Calculated properties

| Compound | Symmetry | Case | Method | Remark | E_f [eV] |
|---|---|---|---|---|---|
| InGaSSe | No. 187 | neutral antisite In on the Ga sublattice (In(Ga)), 32-atom supercell, referenced to the pure elements | r2SCAN+D3(BJ) | - | 0.15 |
| Ti3MoAl8 | No. 44 | neutral Al vacancy defect (Vac(Al)) (site 1 of 8), 24-atom supercell, referenced to the pure elements | r2SCAN meta-GGA | - | 1.94 |
| NbPS | No. 71 | neutral P vacancy defect (Vac(P)), 30-atom supercell, referenced to the pure elements | r2SCAN meta-GGA | doubtful: it includes the strain energy of another functional's geometry | 1.18 |
| ZrO2 | Pca21 | neutral O vacancy (3-fold site), 24-atom cell, O-rich | DFT-LDA | doubtful: it includes the strain energy of another functional's geometry | 6.70 |
| InAlNSb | No. 156 | neutral In vacancy defect (Vac(In)), 36-atom supercell, referenced to the pure elements | PET-OMAD-S (machine-learned potential) | - | 1.08 |
| KLaTi2O6 | Cm | neutral O vacancy (site 2 of 4), 30-atom cell, from the pure elements | MACE-MPA-0 (machine-learned potential) | - | 4.18 |
| CdZnTe2 | No. 156 | neutral Cd vacancy defect (Vac(Cd)), 36-atom supercell, referenced to the pure elements | MACE-MPA-0 (machine-learned potential) | - | 1.66 |
| half-Heusler titanium cobalt antimonide | No. 216 | neutral H interstitial (H(i)), 24-atom supercell, referenced to the pure elements | PET-OMat-S (machine-learned potential) | - | 0.62 |
| Ga3Al2As2Sb3 | Cm | neutral Ga vacancy (next to 1 As and 3 Sb), 30-atom cell, from the pure elements | PBE+D3(BJ) | doubtful: it includes the strain energy of another functional's geometry | 1.90 |
| Bi2SO5 | No. 39 | neutral O interstitial (O(i)), 32-atom supercell, referenced to the pure elements | PBE+D3(BJ) | - | 0.91 |
| TaPt3SSe7 | No. 156 | neutral Pt vacancy defect (Vac(Pt)) (site 3 of 3), 36-atom supercell, referenced to the pure elements | r2SCAN+rVV10 | doubtful: it includes the strain energy of another functional's geometry | 3.42 |
| Sc3InN4 | No. 139 | neutral N vacancy defect (Vac(N)) (next to 2 In and 4 Sc), 32-atom supercell, referenced to the pure elements | DFT (PBEsol) | - | 2.15 |
| Cu2O (cuprous oxide) | No. 67 | neutral Cu vacancy defect (Vac(Cu)) (site 1 of 2), 24-atom supercell at +2.4% equibiaxial strain parallel to (110), O-rich growth conditions | SevenNet-0 (machine-learned potential) | - | -0.29 |
| cubic magnesium germanide | - | neutral Mg vacancy defect (Vac(Mg)), supercell of 24 atoms, under magnesium-rich conditions | SevenNet-0 (machine-learned potential) | - | 1.26 |
| HfZrC2 | No. 123 | neutral Zr vacancy defect (Vac(Zr)), 32-atom supercell, referenced to the pure elements | MACE-MPA-0 (machine-learned potential) | - | 7.99 |
| half-Heusler YNiSb | - | neutral Ne interstitial (Ne(i)), 24-atom supercell, referenced to the pure elements | r2SCAN meta-GGA | - | 2.04 |
| Hf2CN | No. 164 | neutral antisite C on the N sublattice (C(N)), 36-atom supercell, referenced to the pure elements | PET-MAD-S 1.6 (machine-learned potential) | - | 2.16 |
| D023 ZrAl3 | I4/mmm | neutral Al vacancy (site 1 of 3), 40-atom cell, Al-rich | PET-MAD-S 1.6 (machine-learned potential) | - | 1.54 |
| Cd3Hg3Se2Te4 | No. 156 | neutral Hg vacancy defect (Vac(Hg)) (site 1 of 3), 36-atom supercell, referenced to the pure elements | DFT (PBE) | doubtful | 1.66 |
| NaAg2 | No. 227 | neutral O interstitial (O(i)), supercell of 24 atoms, under silver-rich conditions | DFT (PBE) | - | -0.81 |
| Pb2Ge5Si5 | P3m1 | neutral Si vacancy (site 5 of 5), 36-atom cell, from the pure elements | PET-OMat-S (machine-learned potential) | - | -0.62 |
| HfZrTi2O8 | No. 82 | neutral Ti vacancy defect (Vac(Ti)) (site 2 of 2), 24-atom supercell, referenced to the pure elements | r2SCAN meta-GGA | doubtful: it includes the strain energy of another functional's geometry | 15.59 |
| 3R-copper scandium oxide | - | neutral H interstitial (H(i)), 28-atom supercell, referenced to the pure elements | MACE-MPA-0 (machine-learned potential) | - | 0.43 |
| orthorhombic magnesium silicon nitride | No. 33 | neutral Mg interstitial (Mg(i)), 32-atom supercell, referenced to the pure elements | DFT (PBEsol) | - | 7.26 |